Relaxed structures from a DFT study of these cases:
- a 2-atom Fe cluster on monolayer 1T-SnS2
- a single Fe adatom on monolayer 1T-SnS2
- a 3-atom Fe cluster on monolayer 1T-SnS2

They can include metastable forms and reference structures, such as a clean host or a free molecule. Learned potentials proposed many of the starting structures, and made any amorphous part.

A slab (FeS32Sn16, net moment 2 μB), relaxed in r2SCAN+rVV10:
49
Lattice="14.6212 0 0 7.3106 12.6623 0 0 0 21.4" pbc="T T F"
S 7.176 2.033 1.841
S 11.103 2.038 1.86
S 9.144 5.431 1.859
S 3.645 2.112 2.02
S 14.633 2.111 2.027
S 5.462 5.298 2.016
S 12.817 5.29 2.014
S 16.451 5.283 2.017
S 7.304 8.449 2.04
S 14.628 8.441 2.017
S 18.279 8.443 2.026
S 10.972 8.451 2.027
S 9.137 11.607 2.027
S 12.79 11.598 2.02
S 16.457 11.577 2.016
S 20.108 11.598 2.041
Sn 9.132 3.162 2.769
Sn 3.653 -0.001 3.489
Sn 5.455 3.18 3.478
Sn 12.823 3.18 3.486
Sn 16.451 3.178 3.494
Sn 7.282 6.341 3.499
Sn 10.993 6.349 3.486
Sn 14.634 6.339 3.488
Sn 18.266 6.338 3.493
Sn 9.137 9.499 3.498
Sn 12.805 9.492 3.494
Sn 16.45 9.484 3.493
Sn 20.093 9.491 3.512
Sn 14.62 12.631 3.478
Sn 18.271 12.633 3.499
Sn 7.312 12.661 3.498
S 5.498 1.064 4.928
S 12.771 1.071 4.94
S 9.14 7.359 4.94
S 9.12 0.974 4.971
S 1.827 1.053 4.956
S 3.63 4.232 4.957
S 7.231 4.246 4.971
S 14.644 4.229 4.957
S 11.062 4.276 4.979
S 5.46 7.397 4.973
S 12.812 7.401 4.957
S 16.446 7.385 4.96
S 14.618 10.524 4.957
S 18.274 10.527 4.973
S 7.312 10.553 4.966
S 10.964 10.552 4.956
Fe 9.157 3.176 5.2

A slab (FeS32Sn16, net moment 2 μB), relaxed in r2SCAN+rVV10:
49
Lattice="14.6212 0 0 7.3106 12.6623 0 0 0 21.4" pbc="T T F"
S 7.448 2.03 1.849
S 5.482 5.434 1.849
S 3.517 2.031 1.858
S 10.977 2.111 2.027
S 14.613 2.111 2.032
S 9.162 5.29 2.011
S 12.793 5.279 2.018
S 16.422 5.289 2.01
S 10.968 8.44 2.018
S 14.616 8.439 2.016
S 18.272 8.45 2.025
S 7.317 8.451 2.028
S 9.135 11.6 2.032
S 12.791 11.577 2.01
S 16.454 11.599 2.025
S 20.107 11.609 2.029
Sn 5.483 3.166 2.765
Sn 0 0 3.502
Sn 10.968 -0.001 3.495
Sn 9.165 3.181 3.485
Sn 12.794 3.179 3.502
Sn 16.422 3.184 3.492
Sn 7.337 6.346 3.485
Sn 10.978 6.338 3.492
Sn 14.609 6.339 3.491
Sn 18.248 6.346 3.485
Sn 5.483 9.499 3.495
Sn 9.149 9.49 3.502
Sn 12.794 9.483 3.491
Sn 16.438 9.491 3.496
Sn 10.968 12.63 3.492
Sn 14.62 12.631 3.485
S 1.85 1.068 4.942
S 9.119 1.067 4.935
S 5.484 7.363 4.935
S 5.486 0.962 4.98
S 12.792 1.055 4.964
S 10.988 4.232 4.963
S 14.596 4.236 4.966
S 3.576 4.27 4.981
S 7.386 4.265 4.97
S 9.159 7.4 4.963
S 12.794 7.387 4.963
S 16.428 7.403 4.961
S 10.966 10.523 4.966
S 14.625 10.525 4.961
S 7.309 10.551 4.964
S 18.276 10.552 4.959
Fe 5.48 3.164 5.191

A slab (FeS32Sn16, net moment 2 μB), relaxed in PBEsol:
49
Lattice="14.5828 0 0 7.2914 12.629 0 0 0 21.3437" pbc="T T F"
S 3.506 2.024 1.824
S 7.432 2.024 1.826
S 5.469 5.424 1.826
S 10.95 2.105 2.01
S 14.569 2.106 2.009
S 9.146 5.28 1.995
S 12.759 5.265 2.008
S 16.373 5.281 1.994
S 7.298 8.43 2.01
S 10.939 8.418 2.009
S 14.581 8.418 2.009
S 18.221 8.431 2.01
S 12.76 11.539 1.994
S 9.108 11.565 2.009
S 16.412 11.565 2.011
S 20.05 11.576 2.012
Sn 5.469 3.158 2.748
Sn -0.001 -0.001 3.487
Sn 10.938 -0.001 3.489
Sn 9.143 3.172 3.472
Sn 12.76 3.17 3.496
Sn 16.377 3.172 3.47
Sn 7.318 6.332 3.472
Sn 10.95 6.322 3.491
Sn 14.57 6.322 3.491
Sn 18.201 6.332 3.471
Sn 5.469 9.473 3.489
Sn 9.125 9.465 3.496
Sn 12.76 9.457 3.491
Sn 16.394 9.465 3.498
Sn 10.935 12.597 3.47
Sn 14.584 12.597 3.472
S 1.843 1.064 4.934
S 9.094 1.064 4.936
S 5.468 7.343 4.936
S 5.468 1.003 4.963
S 12.761 1.051 4.962
S 3.603 4.234 4.962
S 7.336 4.235 4.965
S 10.957 4.221 4.969
S 14.563 4.22 4.968
S 9.133 7.378 4.969
S 12.76 7.367 4.973
S 16.386 7.378 4.969
S 7.291 10.525 4.962
S 10.937 10.502 4.968
S 14.582 10.502 4.969
S 18.23 10.525 4.963
Fe 5.469 3.158 5.164

A slab (FeS32Sn16, net moment 2 μB), relaxed in rev-vdW-DF2:
49
Lattice="14.7316 0 0 7.3658 12.7579 0 0 0 21.5616" pbc="T T F"
S 3.541 2.045 1.846
S 7.508 2.045 1.846
S 5.525 5.479 1.845
S 11.062 2.127 2.034
S 14.719 2.128 2.034
S 9.238 5.333 2.019
S 12.89 5.319 2.032
S 16.542 5.333 2.02
S 7.373 8.517 2.034
S 11.051 8.503 2.032
S 14.729 8.504 2.032
S 18.407 8.517 2.034
S 9.202 11.683 2.034
S 12.89 11.659 2.02
S 16.579 11.683 2.034
S 20.256 11.694 2.035
Sn 5.525 3.19 2.753
Sn -0.002 -0.001 3.522
Sn 11.05 -0.001 3.522
Sn 9.238 3.204 3.509
Sn 12.89 3.203 3.531
Sn 16.542 3.205 3.51
Sn 7.394 6.398 3.509
Sn 11.062 6.387 3.526
Sn 14.718 6.386 3.525
Sn 18.386 6.398 3.509
Sn 5.524 9.57 3.522
Sn 9.219 9.562 3.531
Sn 12.89 9.553 3.525
Sn 16.561 9.562 3.531
Sn 11.046 12.724 3.51
Sn 14.734 12.724 3.509
S 5.524 1.005 5.024
S 1.86 1.074 4.983
S 9.188 1.074 4.982
S 12.89 1.062 5.007
S 3.633 4.282 5.024
S 7.417 4.283 5.026
S 11.071 4.265 5.015
S 14.709 4.265 5.015
S 5.524 7.42 4.982
S 12.89 7.442 5.018
S 9.228 7.455 5.015
S 16.551 7.455 5.014
S 7.365 10.632 5.007
S 11.048 10.606 5.015
S 14.732 10.606 5.014
S 18.415 10.632 5.007
Fe 5.525 3.19 5.195

A slab (Fe2S32Sn16, net moment 4 μB), relaxed in r2SCAN+rVV10:
50
Lattice="14.6212 0 0 7.3106 12.6623 0 0 0 21.4" pbc="T T F"
S 9.153 5.356 1.399
S 7.127 1.96 1.854
S 11.148 1.962 1.857
S 7.286 8.581 1.908
S 10.993 8.58 1.907
S 5.383 5.221 1.962
S 12.893 5.225 1.966
S 14.637 8.441 2.013
S 18.267 8.442 2.015
S 16.45 11.608 2.049
S 3.66 2.116 2.142
S 14.618 2.114 2.143
S 16.45 5.248 2.061
S 9.137 11.607 2.114
S 12.789 11.628 2.056
S 20.112 11.629 2.063
Sn 9.137 3.184 2.385
Sn 7.149 6.478 3.172
Sn 11.127 6.482 3.182
Sn 14.649 6.33 3.498
Sn 18.247 6.329 3.497
Sn 12.813 9.522 3.479
Sn 16.449 9.482 3.49
Sn 20.085 9.522 3.483
Sn 14.614 12.621 3.531
Sn 18.281 12.623 3.537
Sn 1.827 3.16 3.601
Sn 5.502 3.184 3.607
Sn 12.774 3.184 3.606
Sn 9.138 9.456 3.561
Sn 7.317 12.657 3.583
Sn 10.957 12.656 3.577
Fe 9.138 5.253 3.933
S 5.51 7.372 4.874
S 12.765 7.377 4.875
S 5.517 1.024 5.018
S 12.753 1.031 5.022
Fe 9.144 3.041 5.008
S 3.643 4.257 5.028
S 14.627 4.257 5.028
S 9.144 7.372 4.986
S 16.448 7.389 4.973
S 7.282 10.527 4.993
S 10.991 10.529 4.99
S 14.613 10.506 4.974
S 18.281 10.506 4.979
S 9.13 0.82 5.089
S 1.827 1.046 5.062
S 7.317 4.305 5.091
S 10.965 4.313 5.087

A slab (Fe2S32Sn16, net moment 6 μB), relaxed in r2SCAN+rVV10:
50
Lattice="14.6212 0 0 7.3106 12.6623 0 0 0 21.4" pbc="T T F"
S 11.391 1.923 0.43
S 12.772 5.443 1.832
S 9.126 5.388 1.93
S 7.239 2.032 2.024
S 14.759 2.015 1.959
S 5.473 5.279 2.049
S 16.48 5.279 2.042
S 20.198 11.546 2.034
S 16.327 11.577 1.985
S 3.621 2.105 2.133
S 10.957 8.44 2.116
S 14.626 8.434 2.11
S 7.297 8.488 2.092
S 18.284 8.469 2.105
S 9.125 11.616 2.163
S 12.805 11.622 2.166
Sn 10.941 0.419 2.304
Sn 12.544 3.062 2.338
Sn 9.019 3.292 3.224
Sn 5.438 3.175 3.544
Sn 18.266 6.319 3.54
Sn 7.29 6.362 3.501
Sn 3.646 0.002 3.618
Sn 7.337 0.013 3.647
Sn 14.587 0.036 3.632
Sn 16.395 3.209 3.604
Sn 14.636 6.249 3.555
Sn 10.978 6.286 3.558
Sn 9.143 9.5 3.592
Sn 12.79 9.48 3.575
Sn 16.448 9.451 3.584
Sn 20.099 9.491 3.601
Fe 11.032 2.202 4.225
S 7.373 4.19 4.889
S 14.561 4.196 4.891
S 3.679 4.233 5.028
S 5.499 7.339 5.01
S 16.439 7.348 5.014
S 9.117 7.36 4.998
S 12.804 7.354 4.996
S 14.656 10.541 5.045
S 1.816 1.073 5.064
S 5.496 1.087 5.06
S 11.002 4.237 5.07
S 10.974 10.537 5.071
S 7.285 10.554 5.059
S 9.162 1.093 5.235
S 12.822 1.145 5.177
S 18.262 10.286 5.17
Fe 18.327 12.511 5.275

A slab (Fe2S32Sn16, net moment 4 μB), relaxed in r2SCAN+rVV10:
50
Lattice="14.6212 0 0 7.3106 12.6623 0 0 0 21.4" pbc="T T F"
S 3.656 2.184 1.404
S 8.95 11.454 1.847
S 12.982 11.454 1.847
S 5.503 5.415 1.912
S 16.428 5.415 1.912
S 7.408 2.056 1.965
S 14.523 2.057 1.964
S 9.151 5.275 2.01
S 12.781 5.275 2.01
S 10.966 8.437 2.039
S 10.966 2.079 2.059
S 18.277 8.439 2.116
S 7.303 8.461 2.054
S 14.629 8.461 2.054
S 16.445 11.613 2.141
S 20.107 11.612 2.141
Sn 3.655 0.006 2.378
Sn 5.644 3.315 3.184
Sn 16.287 3.316 3.184
Sn 9.167 3.165 3.496
Sn 12.765 3.165 3.496
Sn 10.966 6.316 3.486
Sn 7.331 6.357 3.481
Sn 14.601 6.357 3.481
Sn 9.132 9.457 3.526
Sn 12.8 9.457 3.526
Sn 0.019 0.02 3.608
Sn 7.292 0.02 3.609
Sn 3.655 6.29 3.572
Sn 16.456 9.492 3.581
Sn 20.098 9.492 3.581
Sn 18.277 12.658 3.603
Fe 3.655 2.084 3.936
S 7.287 4.214 4.878
S 14.644 4.214 4.879
S 9.147 1.095 5.031
S 12.785 1.094 5.031
S 3.655 4.206 4.998
S 10.966 4.226 4.974
S 9.136 7.343 4.973
S 12.796 7.343 4.974
S 5.513 7.367 4.998
S 16.419 7.367 4.998
S 7.348 10.524 5.02
S 14.584 10.523 5.02
Fe 10.966 12.543 4.991
S 1.831 1.141 5.092
S 5.48 1.142 5.092
S 10.966 10.32 5.078
S 18.276 10.544 5.065

A slab (Fe2S32Sn16, net moment 2 μB), relaxed in PBEsol:
50
Lattice="14.5828 0 0 7.2914 12.629 0 0 0 21.3437" pbc="T T F"
S 11.21 1.976 0.594
S 14.68 2.049 1.925
S 7.208 2.067 1.927
S 9.103 5.407 1.926
S 12.735 5.433 1.858
S 16.287 11.484 1.884
S 20.157 11.457 1.938
S 3.599 2.111 2.095
S 5.455 5.286 2.059
S 16.429 5.285 2.062
S 10.915 8.396 2.133
S 14.583 8.403 2.114
S 18.234 8.438 2.118
S 7.279 8.458 2.101
S 9.096 11.577 2.122
S 12.726 11.565 2.085
Sn 10.926 0.31 2.364
Sn 12.495 3.077 2.444
Sn 9.009 3.279 3.134
Sn 5.429 3.174 3.517
Sn 7.27 6.349 3.532
Sn 14.571 12.624 3.483
Sn 3.622 0.009 3.58
Sn 14.541 0.028 3.564
Sn 16.359 3.199 3.593
Sn 14.592 6.244 3.583
Sn 10.942 6.258 3.608
Sn 18.216 6.311 3.579
Sn 12.751 9.449 3.572
Sn 16.406 9.445 3.587
Sn 5.469 9.473 3.612
Sn 9.114 9.476 3.602
Fe 10.937 2.153 4.266
S 7.394 4.153 4.871
S 14.502 4.154 4.887
S 1.804 1.067 5.042
S 5.501 1.078 4.997
S 3.685 4.207 5.041
S 9.085 7.345 5.04
S 12.776 7.345 5.036
S 14.61 10.557 5.013
S 9.224 1.003 5.082
S 12.732 1.188 5.132
S 11.206 4.141 5.063
S 5.485 7.333 5.053
S 16.395 7.358 5.055
S 7.279 10.541 5.067
S 10.952 10.53 5.063
Fe 18.318 12.519 5.056
S 18.232 10.366 5.192

A slab (Fe2S32Sn16, net moment 6 μB), relaxed in rev-vdW-DF2:
50
Lattice="14.7316 0 0 7.3658 12.7579 0 0 0 21.5616" pbc="T T F"
S 11.417 1.952 0.493
S 12.881 5.485 1.843
S 9.193 5.448 1.91
S 7.26 2.032 2
S 14.87 2.038 1.97
S 20.366 11.622 2.009
S 16.429 11.65 1.967
S 5.509 5.319 2.059
S 16.602 5.319 2.068
S 7.364 8.546 2.095
S 11.04 8.497 2.14
S 14.724 8.491 2.122
S 18.421 8.528 2.106
S 3.639 2.12 2.155
S 9.195 11.702 2.18
S 12.893 11.704 2.184
Sn 11.021 0.38 2.355
Sn 12.637 3.091 2.396
Sn 9.091 3.296 3.147
Sn 7.35 6.405 3.524
Sn 5.482 3.2 3.572
Sn 16.518 3.234 3.647
Sn 11.064 6.318 3.592
Sn 14.746 6.301 3.597
Sn 18.406 6.368 3.575
Sn 12.881 9.547 3.618
Sn 16.565 9.525 3.591
Sn 5.529 9.562 3.603
Sn 9.215 9.566 3.63
Sn 3.671 0.002 3.661
Sn 7.386 0.007 3.667
Sn 14.697 0.035 3.651
Fe 11.083 2.216 4.252
S 7.473 4.204 4.897
S 14.665 4.229 4.953
S 1.824 1.082 5.124
S 5.542 1.101 5.111
S 11.143 4.195 5.124
S 3.716 4.267 5.086
S 5.541 7.407 5.053
S 9.182 7.405 5.052
S 12.906 7.408 5.063
S 16.575 7.423 5.066
S 7.332 10.633 5.102
S 11.055 10.617 5.133
S 14.772 10.618 5.093
S 12.88 1.209 5.21
S 18.404 10.458 5.155
S 9.267 1.133 5.278
Fe 18.473 12.664 5.313

A slab (Fe3S32Sn16), relaxed in r2SCAN+rVV10:
51
Lattice="14.6212 0 0 7.3106 12.6623 0 0 0 21.4" pbc="T T F"
S 16.878 11.359 0.374
S 7.319 2.25 1.926
S 10.956 2.27 1.91
S 14.478 8.37 1.91
S 12.677 11.53 1.926
S 3.629 2.126 2.014
S 18.385 8.362 2.011
S 20.227 11.553 2.011
S 14.61 2.097 2.079
S 5.481 5.321 2.093
S 12.788 5.279 2.102
S 16.454 5.293 2.079
S 9.098 11.587 2.093
S 9.135 5.266 2.156
S 7.299 8.448 2.176
S 10.973 8.45 2.156
Sn 16.405 9.864 2.28
Sn 17.936 12.517 2.28
Sn 7.165 0.084 3.098
Sn 3.621 0.006 3.484
Sn 5.46 3.193 3.484
Sn 16.448 3.166 3.529
Sn 0.002 0.005 3.586
Sn 9.136 3.119 3.62
Sn 12.809 3.158 3.557
Sn 3.652 6.327 3.586
Sn 7.317 6.332 3.613
Sn 10.966 6.331 3.591
Sn 14.636 6.322 3.557
Sn 9.141 9.491 3.613
Sn 12.833 9.522 3.62
Sn 20.07 9.516 3.643
Fe 16.402 11.634 4.128
S 5.555 1.013 4.82
S 1.878 1.063 4.999
S 3.674 4.173 4.999
S 7.271 4.196 5.025
S 10.993 4.194 5.035
S 14.627 4.217 5.004
S 12.831 7.377 5.035
S 10.968 10.599 5.025
Fe 11.044 0.113 5.06
S 5.462 7.371 5.073
S 9.15 7.379 5.087
Fe 16.39 9.372 5.06
S 7.313 10.578 5.073
S 9.037 1.042 5.213
S 13.003 1.175 5.154
S 16.45 7.144 5.154
S 14.582 10.646 5.213
S 18.276 10.552 5.302

A slab (Fe3S32Sn16), relaxed in PBEsol:
51
Lattice="14.5828 0 0 7.2914 12.629 0 0 0 21.3437" pbc="T T F"
S 16.785 11.359 0.45
S 7.297 2.246 1.906
S 10.923 2.277 1.872
S 14.427 8.345 1.873
S 12.641 11.501 1.906
S 3.626 2.116 2.013
S 18.349 8.34 1.97
S 20.18 11.511 1.969
S 14.578 2.092 2.055
S 5.473 5.306 2.078
S 9.107 5.256 2.139
S 12.746 5.27 2.075
S 16.415 5.273 2.056
S 10.939 8.429 2.139
S 9.079 11.55 2.077
S 7.285 8.423 2.158
Sn 16.361 9.806 2.324
Sn 17.918 12.501 2.325
Sn 7.144 0.085 3.066
Sn 3.61 0.006 3.49
Sn 5.446 3.185 3.49
Sn 12.769 3.151 3.53
Sn 16.401 3.16 3.524
Sn 14.593 6.31 3.531
Sn 14.582 0.001 3.563
Sn 9.118 3.126 3.603
Sn 7.296 6.314 3.613
Sn 10.938 6.314 3.59
Sn 18.227 6.314 3.564
Sn 9.117 9.468 3.613
Sn 12.789 9.484 3.603
Sn 20.032 9.483 3.626
Fe 16.338 11.615 4.169
S 5.564 0.997 4.827
Fe 11.012 0.052 5.008
S 1.861 1.06 5.004
S 3.659 4.172 5.004
S 7.248 4.181 5.034
S 10.969 4.187 5.037
S 14.584 4.208 4.999
S 12.795 7.351 5.037
Fe 16.398 9.38 5.008
S 10.94 10.576 5.034
S 12.902 1.139 5.109
S 16.402 7.199 5.111
S 5.447 7.346 5.077
S 9.127 7.36 5.091
S 7.298 10.553 5.076
S 9.065 0.994 5.189
S 14.609 10.596 5.189
S 18.19 10.547 5.322

A slab (Fe3S32Sn16), relaxed in rev-vdW-DF2:
51
Lattice="14.7316 0 0 7.3658 12.7579 0 0 0 21.5616" pbc="T T F"
S 16.943 11.482 0.45
S 7.37 2.27 1.919
S 11.043 2.295 1.897
S 14.583 8.426 1.897
S 12.768 11.619 1.919
S 3.658 2.14 2.034
S 18.527 8.421 1.989
S 20.385 11.639 1.989
S 14.724 2.115 2.088
S 12.88 5.322 2.108
S 16.579 5.328 2.088
S 5.528 5.359 2.102
S 9.171 11.67 2.102
S 9.203 5.31 2.165
S 7.364 8.506 2.18
S 11.052 8.512 2.165
Sn 16.529 9.907 2.337
Sn 18.1 12.627 2.338
Sn 7.219 0.085 3.078
Sn 3.648 0.007 3.52
Sn 5.501 3.216 3.52
Sn 0.001 0.002 3.604
Sn 9.21 3.156 3.64
Sn 12.901 3.183 3.578
Sn 16.569 3.191 3.565
Sn 3.682 6.377 3.604
Sn 7.372 6.377 3.648
Sn 11.05 6.378 3.628
Sn 14.742 6.372 3.578
Sn 9.212 9.564 3.647
Sn 12.92 9.582 3.64
Sn 20.24 9.578 3.651
Fe 16.505 11.733 4.198
S 5.622 1.007 4.859
Fe 11.119 0.072 5.077
S 1.886 1.069 5.052
S 3.7 4.211 5.052
S 7.321 4.225 5.079
S 11.08 4.231 5.089
S 14.735 4.251 5.055
S 5.504 7.423 5.121
S 9.219 7.435 5.139
S 12.925 7.426 5.089
Fe 16.546 9.471 5.075
S 7.372 10.658 5.121
S 11.05 10.684 5.079
S 13.048 1.153 5.175
S 16.574 7.261 5.176
S 9.137 1.005 5.251
S 14.746 10.721 5.251
S 18.376 10.654 5.369
